amorphous SiO2 with 4.1 OH per nm², reaction O-[C8H11O2Si]* + Ru(EtCp)2 → O-Ru(EtCp)* + [C8H11O2Si]EtCp (Ru(EtCp)2 = bis(ethylcyclopentadienyl)ruthenium) at a full inhibitor layer of trimethoxy(phenyl)silane (bound by SiPh(OMe)3 + H* → SiC8H11O2* + CH4O; 2.1 per nm²), 1.45 nm² cell
functional: r²SCAN+rVV10
remark: not checked against measurements; a higher saddle may lie on the way; from a constrained structure, not a true saddle; one patch of a glass that a learned potential made; the slab has a lower form
ETS − E(separated reactants): 3.15 eV
activation energy Ea referenced to the adsorbed state: 3.89 eV

amorphous Si3N4 with 4.3 NH2 and 4.3 NH per nm², reaction N-H* + Hf(OtBu)4 → N-Hf(OtBu)3* + tBuOH (Hf(OtBu)4 = tetrakis(tert-butoxo)hafnium) at a full inhibitor layer of acetylacetone (enol) (bound by Hacac + NH2* → C5H7O2* + NH3; 3.4 per nm²), less one molecule per cell,, 1.16 nm² cell
functional: HSE06-D3(BJ)//r²SCAN+rVV10
remark: not checked against measurements; a higher saddle may lie on the way; its edge-sharing tetrahedra may be unusually reactive; one patch of a glass that a learned potential made; the slab has a lower form
ETS − E(separated reactants): 2.92 eV
ΔETS, inhibited minus uninhibited surface, each at its best site: 3.94 eV

clean (0001) surface of ruthenium, reaction Ru(EtCp)2 → C14H17Ru* + H* (by C-H scission; Ru(EtCp)2 = bis(ethylcyclopentadienyl)ruthenium) at a full inhibitor layer of ethanethiol (bound by EtSH → C2H5S* + ½ H2; 6.3 per nm²), less one molecule per cell,, 1.57 nm² cell
functional: r²SCAN+rVV10
remark: not checked against measurements; an unconfirmed saddle
ETS − E(separated reactants): 0.48 eV
activation energy Ea referenced to the adsorbed state: 1.13 eV
ΔETS, inhibited minus uninhibited surface, each at its best site: 2.77 eV

clean (110) surface of tungsten, reaction [C2H3O2]* + Mo(cht)(CO)3 → [C2H3O2]Mo(cht)(CO)2* + CO (Mo(cht)(CO)3 = tricarbonyl(cycloheptatriene)molybdenum) at a full inhibitor layer of acetic acid (bound by AcOH → C2H3O2* + ½ H2; 7.4 per nm²), 1.48 nm² cell
functional: r²SCAN+rVV10
remark: not checked against measurements; an unconfirmed saddle
ETS − E(separated reactants): 1.19 eV
activation energy Ea referenced to the adsorbed state: 1.86 eV

amorphous HfO2 with 6.7 OH per nm², carrying the product of O-H* + RuCp2 → O-Ru(C5H5)* + CpH, reaction Ru(C5H5)* + H2 → RuH(C5H5)* + H* (with that H on an atom that held the fragment), 1.19 nm² cell
functional: HSE06-D3(BJ)//r²SCAN+rVV10
remark: not checked against measurements; one patch of a glass that a learned potential made
ETS − E(separated reactants): 0.48 eV
adsorbed-product state energy with respect to the isolated reactants: 0.41 eV

a-Al2O3 with an OH site density of 7.2 sites/nm², reaction O-H* + HfCl4 → O-HfCl3* + HCl at a full inhibitor layer of butylphosphonic acid (bound by BuPO3H2 + OH* → PC4H10O3* + H2O; 5.4 per nm²), less one molecule per cell,, 1.11 nm² cell
functional: ωB97M-V//r²SCAN+rVV10
remark: not checked against measurements; from a constrained structure, not a true saddle; one patch of a glass that a learned potential made; the products lie above the transition state; the reference layer relaxed to a lower form; the slab has a lower form; the top may be a constrained point on the way into the layer
ETS − E(separated reactants): -0.34 eV
ΔETS, inhibited minus uninhibited surface, each at its best site: 1.57 eV